Computed values

1. RbAu in Fm-3m: HSE06 with spin-orbit coupling where it matters, at 300 K density-of-states mass of the holes in HSE06 4.02 mₑ
2. GeSi2As3 in Cmc21, carriers: holes: HSE06 with spin-orbit coupling where it matters, at 300 K density-of-states mass of the holes in HSE06 0.36 mₑ
3. rhombohedral Ag$_{8}$SF$_{6}$ in No. 148: HSE06 with spin-orbit coupling where it matters, at 300 K density-of-states mass of the holes in HSE06 3.39 mₑ
4. rhombohedral MoSiP$_{4}$ in No. 160: HSE06 with spin-orbit coupling where it matters, at 300 K density-of-states mass of the holes in HSE06 1.97 mₑ